Computed values

Within r²SCAN, tetragonal Hf2 Mg2 Mn1 (I4/mmm, no. 139) (remark: doubtful) is found to have a DOS within ~0.2 eV of EF of 0.585 states/eV per atom. Mn2CoSi (F-43m) was studied in rSCAN, where its magnetization M equals 2.1 μB per atom. Within PBEsol+D3, laitakarite (Bi₄Se₃) (R3̄m, no. 166) (uniaxial strain ∥ [112̄0]: +2.4%) is found to have a calculated VBM–CBM gap of 0.0 eV. Within HSE06, orthorhombic Ag3 Au1 (Pmm2, no. 25) (remark: doubtful) is found to have a DOS within ~0.2 eV of EF of 0.247 states/eV per atom and an average band velocity magnitude at EF of 13.74 10⁵ m/s. trigonal Hg1 Se1 Sn1 (P3m1, no. 156) was studied in r²SCAN, where its wavenumber of the lowest-lying optical phonon at the Brillouin zone centre (negative if imaginary) equals 57.75 cm-1. trigonal As4 Bi1 In8 N3 (P3m1, no. 156) was studied in r²SCAN, where its theoretical density equals 6.280 g cm⁻³, its mean NN distance equals 2.393 Å, its a-axis length equals 4.050 Å, its unit-cell edge length c equals 27.35 Å and its average Bi-site bond length (4 nearest neighbors) equals 2.872 Å. orthorhombic Se3 Sn2 Sr1 (Immm, no. 71) (+2.4% [010] uniaxial strain, lateral dimensions fixed) was studied in HLE17, where its calculated VBM–CBM gap equals 1.3 eV. Within SevenNet-l3i5 (machine-learned potential), tetragonal Ag1 Cr1 Zr2 (P4/mmm, no. 123) ((001) biaxial strain, ε = -1%) is found to have an E_strained − E_unstrained of 1.109 meV atom⁻¹ and a direction-averaged in-plane stress σip (positive for tension) of -0.952 GPa.